Within HSE06 ΔSCF on r2SCAN+rVV10 geometries, a C atom (in C4H10AlO3; bonded to 2 H, O and C) of the adsorbed product of the step O-AlEt2* + O3 → O-AlEt(OOOEt)* (earlier: AlEt3 monomer binds at O-H and loses Et as C2H6) on (101) surface of α-cristobalite SiO2 with a single-silanol density of 4.9 nm⁻² (adsorption density 0.61 nm⁻²) (remark: not checked against measurements; the product may have lower forms) is found to have a C 1s XPS chemical shift vs. C bonded to 3 H and one C in gaseous triethylaluminium of 1.09 eV.

A C atom (in C4H9S; bonded to 2 H and 2 C; one of 2 alike) of reacted BuSH (split into C4H9S (on Co) and H (on Co)) on adsorbate-free Co(0001) (adsorption density 1.19 nm⁻²) was studied in RPBE ΔSCF on r2SCAN+rVV10 geometries (remark: not checked against measurements; other products may be lower; the hole is probably overscreened in this small cell), where its core-level C 1s binding-energy shift (relative to C bonded to 2 H and 2 C in gaseous BuSH, the lower in binding energy of 2 such, after adding the adsorbate-free surface's work function) equals -1.16 eV.

A C atom (in C2H6N; bonded to 3 H and N; one of 2 alike) of the adsorbed product of the step Ti(NMe2)4 → Ti(NMe2)3* + NMe2* on Mo(110), with half a layer of O in threefold hollows (2×1) (coverage 0.89 per nm²) was studied in PBEsol ΔSCF on r2SCAN+rVV10 geometries (remark: not checked against measurements; the product may have lower forms), where its core-level C 1s binding-energy shift (relative to C bonded to 3 H and N in gaseous Ti(NMe2)4, a mean over 8 such atoms, after adding the adsorbate-free surface's work function) equals -0.46 eV.

Within HSE06 ΔSCF on r2SCAN+rVV10 geometries, a C atom (bonded to O, and to O and Hf of the surface) of intact adsorbed CO on bare m-HfO2(001) surface (adsorption density 0.95 nm⁻²) (remark: not checked against measurements; the surface is metastable, as it has a lower form; a bond of the surface opens; less sure, as electrons probably drifted into a level that the hole pulls down) is found to have a C 1s binding energy shift relative to C bonded to O in gas-phase CO of -3.03 eV.

Within r2SCAN ΔSCF on HSE06 geometries, a C atom (bonded to 2 H at 1.08 to 1.10 Å and 2 Si at 1.95 to 1.98 Å; bonded to the added H; 0.7 Å into the amorphous SiO2 from the interface at the Si face (0001) of 4H-SiC) at interstitial H (charge +1; 1.1 Å into the amorphous SiO2 from the interface at the Si face (0001) of 4H-SiC) in a stack of SiO2 on 4H-SiC(0001) and (000-1) (remark: atoms' shifts narrowly missed their lab check; one small model of the interface) is found to have a ΔEB(C 1s) relative to the same atom in the defect-free system of 0.54 eV.

A C atom (bonded to H and 2 C; one of 5 alike) of intact adsorbed benzaldehyde on amorphous Al2O3 with a surface OH density of 7.2 nm⁻² (adsorption density 0.90 nm⁻²) was studied in PBEsol ΔSCF on r2SCAN+rVV10 geometries (remark: not checked against measurements; one small patch, and a learned potential made the glass; the surface is metastable, as it has a lower form; less sure, as electrons probably drifted into a level that the hole pulls down), where its core-level C 1s binding-energy shift (relative to C bonded to H and 2 C in gaseous benzaldehyde, a mean over 5 such atoms) equals -0.18 eV.

A C atom (in CH3; bonded to 3 H, and to Pt of the surface) of the adsorbed product of the step SiMe3* → SiMe2* + Me* (earlier: SiMe3(NMe2) dissociates at its bond to NMe2) on adsorbate-free Pt(111) (adsorption density 0.94 nm⁻²) was studied in PBEsol ΔSCF on r2SCAN+rVV10 geometries (remark: not checked against measurements; the program warned about the relaxation's electronic state; the product may have lower forms), where its core-level C 1s binding-energy shift (relative to C bonded to 3 H and Si in gaseous SiMe3(NMe2), after adding the adsorbate-free surface's work function) equals -0.71 eV.

Within r2SCAN ΔSCF on r2SCAN+rVV10 geometries, a C atom (in C8H20N2Si; bonded to 3 H and C; one of 6 alike) of reacted SiH2(NHtBu)2 (split into C8H20N2Si (on Ir) and 2 × H (on Ir)) on adsorbate-free Ir(111) (adsorption density 0.63 nm⁻²) (remark: not checked against measurements; other products may be lower; the hole is probably overscreened in this small cell; a charge-transfer final state, so the main line may lie higher) is found to have a core-level C 1s binding-energy shift (relative to C bonded to 3 H and C in gaseous SiH2(NHtBu)2, after adding the adsorbate-free surface's work function) of 0.09 eV and a final-state (screening) part of the C 1s shift (relative to C bonded to 3 H and C in gaseous SiH2(NHtBu)2, after adding the adsorbate-free surface's work function) of -1.23 eV.